{"compound": "Ca2Pb4TeSe3S2", "space_group": "Pmm2", "method": "HSE06", "average distance from S to its 6 nearest neighbors [Å]": 3.002}
{"compound": "Pb4SeS2", "space_group": "C2/m", "method": "PBEsol", "average distance from S to its 6 nearest neighbors [Å]": 2.931, "average distance from Se to its 6 nearest neighbors [Å]": 3.003}
{"compound": "Ba5Se2S2Te", "space_group": "Immm", "method": "HSE06", "average distance from S to its 6 nearest neighbors [Å]": 3.287}
{"compound": "Sc4SbTeS2", "space_group": "P2/m", "method": "r²SCAN", "average distance from S to its 6 nearest neighbors [Å]": 2.625}
{"compound": "Ca6SeS5", "space_group": "C2/m", "method": "r²SCAN", "average distance from S to its 6 nearest neighbors [Å]": 2.864}
{"compound": "Ba2La6Te5S3", "space_group": "Imm2", "method": "PBEsol", "average distance from S to its 6 nearest neighbors [Å]": 3.097}
{"compound": "SnGe6Se3S2Te2", "space_group": "Imm2", "method": "r²SCAN", "average distance from S to its 6 nearest neighbors [Å]": 2.885}
{"compound": "La4PdPSeS", "space_group": "P2/m", "method": "r²SCAN", "average distance from S to its 6 nearest neighbors [Å]": 2.998, "average distance from Se to its 6 nearest neighbors [Å]": 3.086}
{"compound": "Sc6Se2TeS3", "space_group": "C2", "method": "r²SCAN", "average distance from S to its 6 nearest neighbors [Å]": 2.625, "average distance from Te to its 6 nearest neighbors [Å]": 2.910}
{"compound": "La8Pt2Se2TeS3", "space_group": "C2/m", "method": "r²SCAN", "average distance from S to its 6 nearest neighbors [Å]": 3.017, "average distance from Te to its 6 nearest neighbors [Å]": 3.161}
{"compound": "Sr2Ca2SO3", "space_group": "Imm2", "method": "HSE06", "average distance from S to its 6 nearest neighbors [Å]": 2.714}
{"compound": "La8P4SeS2", "space_group": "C2/m", "method": "r²SCAN", "average distance from S to its 6 nearest neighbors [Å]": 3.002, "average distance from Se to its 6 nearest neighbors [Å]": 3.061}
{"compound": "Pb4SnSe2STe2", "space_group": "Amm2", "method": "r²SCAN", "average distance from S to its 6 nearest neighbors [Å]": 3.085}
{"compound": "Sc6As4TeS", "space_group": "C2/m", "method": "r²SCAN", "average distance from S to its 6 nearest neighbors [Å]": 2.720, "average distance from Te to its 6 nearest neighbors [Å]": 2.895}
{"compound": "La4SbSe2S", "space_group": "Fmmm", "method": "r²SCAN", "average distance from S to its 6 nearest neighbors [Å]": 3.046}
{"compound": "Sn4Ge4SeSTe6", "space_group": "P-1", "method": "HSE06", "average distance from S to its 6 nearest neighbors [Å]": 2.939}
{"compound": "CaMgLa4Se3S3", "space_group": "P2/m", "method": "r²SCAN", "average distance from S to its 6 nearest neighbors [Å]": 2.945, "average distance from Se to its 6 nearest neighbors [Å]": 2.948}
{"compound": "Pb4CdTe3S2", "space_group": "Imm2", "method": "HSE06", "average distance from S to its 6 nearest neighbors [Å]": 3.041}
{"compound": "Y4BSeS2", "space_group": "Cmmm", "method": "r²SCAN", "average distance from S to its 6 nearest neighbors [Å]": 2.794}
{"compound": "BaLa3TeS3", "space_group": "Imma", "method": "PBEsol", "average distance from S to its 6 nearest neighbors [Å]": 3.046}
{"compound": "In5GeSe3S", "space_group": "Cm", "method": "r²SCAN", "average distance from S to its 6 nearest neighbors [Å]": 2.858, "average distance from Se to its 6 nearest neighbors [Å]": 2.915}
{"compound": "Ca5MgTe5S", "space_group": "Cm", "method": "r²SCAN", "average distance from S to its 6 nearest neighbors [Å]": 2.937, "average distance from Te to its 6 nearest neighbors [Å]": 3.153}